Q: What does r²SCAN give for YZrPt2 intermetallic [P2_1/m]?
A: The electric field gradient (EFG) Vzz at yttrium nuclei is 1.69 ×10²¹ V/m², the yttrium electric field gradient (EFG) asymmetry parameter is 0.70, the electric field gradient (EFG) Vzz at zirconium nuclei is 2.35 ×10²¹ V/m², the zirconium electric field gradient (EFG) asymmetry parameter is 0.82, the Zr NQCC (absolute value) is 9.98 MHz and the highest pure quadrupole resonance frequency of zirconium is 2.72 MHz.

Task: estimate the r²SCAN result for sodium gallium tungsten oxide (NaGaW2O8) [P2/c].
Answer: electric field gradient (EFG) Vzz at sodium nuclei -0.76 ×10²¹ V/m², sodium electric field gradient (EFG) asymmetry parameter 0.01, Na NQCC (absolute value) 1.92 MHz, highest pure quadrupole resonance frequency of sodium 0.961 MHz, electric field gradient (EFG) Vzz at gallium nuclei -2.43 ×10²¹ V/m² and gallium electric field gradient (EFG) asymmetry parameter 0.68

Q: What does r²SCAN give for cobalt rhodium arsenide (CoRhAs) [Pnma]?
A: The electric field gradient (EFG) Vzz at cobalt nuclei is -1.99 ×10²¹ V/m², the cobalt electric field gradient (EFG) asymmetry parameter is 0.52, the Co NQCC (absolute value) is 20.2 MHz, the highest pure quadrupole resonance frequency of cobalt is 4.20 MHz, the electric field gradient (EFG) Vzz at rhodium nuclei is 2.72 ×10²¹ V/m² and the rhodium electric field gradient (EFG) asymmetry parameter is 0.70.

Q: What does r²SCAN give for NiRhSn4 [I4/mcm]?
A: The electric field gradient (EFG) Vzz at tin nuclei is -6.62 ×10²¹ V/m² and the tin electric field gradient (EFG) asymmetry parameter is 0.59.